First-principles data

Task: estimate the PET-OMat-S (machine-learned potential) result for MnAg5 (space group Amm2) (remark: not the ground state).
Answer: wavenumber of the lowest-lying optical phonon at the Brillouin zone centre (negative if imaginary) 61.37 cm⁻¹

Task: estimate the HSE06 hybrid DFT result for Ca2Ti2O5 (space group P4/mmm).
Answer: wavenumber of the lowest-lying optical phonon at the Brillouin zone centre (negative if imaginary) -418.5 cm⁻¹

Task: estimate the MACE-MPA-0 (machine-learned potential) result for TiZrCr (space group Imma).
Answer: wavenumber of the lowest-lying optical phonon at the Brillouin zone centre (negative if imaginary) 74.05 cm⁻¹

Q: What does PET-OMAD-S (machine-learned potential) give for MgNa2SnS4 (space group P-42m)?
A: The wavenumber of the lowest-lying optical phonon at the Brillouin zone centre (negative if imaginary) is 75.42 cm⁻¹.